| Crystal | Symmetry | System | Functional | Remark | Result |
|---|---|---|---|---|---|
| Ti | P63/mmc | Cr migration by the interstitial mechanism | RPBE on r2SCAN geometries | not checked against measurements; a lower path may be missing | formation energy of the highest transition state for Cr migration, referenced to bulk Cr 2.16 eV |
| Ta | P42/mnm | Ag migration by the interstitial mechanism | RPBE on r2SCAN geometries | not checked against measurements; a lower path may be missing | formation energy of the highest transition state for Ag migration, referenced to bulk Ag 5.37 eV |
| titanium boride TiB2 | P6/mmm, No. 191 | migration of the rhodium interstitial | RPBE on r2SCAN geometries | not checked against measurements; may not be converged with the cell's size | formation energy of the highest transition state for Rh migration, referenced to bulk Rh 10.04 eV |
| zirconium boride ZrB2 | P6/mmm, No. 191 | migration of the titanium interstitial | optB86b-vdW on r2SCAN geometries | not checked against measurements; may not be converged with the cell's size; a lower path may be missing | formation energy of the highest transition state for Ti migration, referenced to bulk Ti 11.58 eV |
| Hf | P63/mmc | Ag migration by the interstitial mechanism | RPBE on r2SCAN geometries | not checked against measurements | formation energy of the highest transition state for Ag migration, referenced to bulk Ag 3.58 eV |
| hafnium boride HfB2 | P6/mmm, No. 191 | migration of the lithium interstitial | optB86b-vdW on r2SCAN geometries | not checked against measurements; may not be converged with the cell's size | formation energy of the highest transition state for Li migration, referenced to bulk Li 7.32 eV |